Calculated properties

r²SCAN run on orthorhombic V₁₂CrGe₃ (Pmmm, #47) finished: E_form = -0.3 eV/atom
r²SCAN run on monoclinic NdPm₂SmN₄ (P2/m, #10) finished: E_form = -1.7 eV/atom
r²SCAN run on orthorhombic La₅YIn₆ (Immm, #71) finished: E_form = -0.6 eV/atom
r2SCAN+rVV10 run on Ba6Pt2Cu (C2/m) finished: E_form = -0.4 eV/atom
r2SCAN+U+rVV10 run on triclinic C₁₂H₁₄MnN₄O₁₄ (P1̄, #2) finished: E_form = -0.6 eV/atom
r²SCAN run on triclinic Sr₂Bi₄Ti₅O₁₈ (P1, #1) finished: E_form = -2.7 eV/atom
r²SCAN run on Zr3Pd4Bi2Sb2 (I-42m) finished: E_form = -0.7 eV/atom
r²SCAN run on tetragonal FeRh₄Ga₅ (P4/mmm, #123) finished: E_form = -0.6 eV/atom
r2SCAN+rVV10 run on rhombohedral Rb₃AuTe₂ (R3̄c, #167) finished: E_form = -1.0 eV/atom
r2SCAN+U+rVV10 run on trigonal TlMnSnBr₆ (P312, #149) finished: E_form = -0.9 eV/atom
r2SCAN+rVV10 run on monoclinic Rb₂TaCl₄F₂ (C2/m, #12) finished: E_form = -2.5 eV/atom
r²SCAN run on hexagonal HfFeSi (P6̄2m, #189) finished: E_form = -0.7 eV/atom
r²SCAN run on orthorhombic La₄GaSi₃ (Pmm2, #25) finished: E_form = -0.8 eV/atom
r²SCAN run on orthorhombic Sc₄NbN₅ (Immm, #71) finished: E_form = -2.0 eV/atom
r2SCAN+rVV10 run on C7H13CoN12 (P-1) finished: E_form = 0.0 eV/atom
r2SCAN+rVV10 run on monoclinic Sr₃Zn₂Sb₄ (C2/m, #12) finished: E_form = -0.9 eV/atom
r²SCAN run on tetragonal TiFePt₂ (P4/mmm, #123) finished: E_form = -0.8 eV/atom
r²SCAN run on orthorhombic Sc₈Ru₂In (Imm2, #44) finished: E_form = -0.4 eV/atom
r²SCAN run on tetragonal BaLaB₁₂ (P4/mmm, #123) finished: E_form = -0.6 eV/atom
r²SCAN run on tetragonal BaPd₄Sn₄ (I4/m, #87) finished: E_form = -0.6 eV/atom
r²SCAN run on orthorhombic La₂AuZnGe₂ (Pmm2, #25) finished: E_form = -0.9 eV/atom
r²SCAN run on tetragonal VCu₄Zn₅ (P4/mmm, #123) finished: E_form = -0.1 eV/atom
r²SCAN run on rhombohedral tripotassium hexafluorogallate (R3̄, #148) finished: E_form = -3.1 eV/atom
r²SCAN run on Sc3Cu2Cd (P4/mmm) finished: E_form = -0.3 eV/atom